Calculated properties

At the HSE level, magnesium aluminate (MgAl2O4) in I4_1/amd, no. 141 shows a calculated widest gap near the Fermi level of 7.213 eV and a calculated gap between filled and empty levels of 7.213 eV.

According to HSE, a neutral He interstitial in NaAlAsO4F in C2/c (32-atom cell) has a calculated widest gap near the Fermi level of 5.995 eV and a calculated gap between filled and empty levels of 5.995 eV.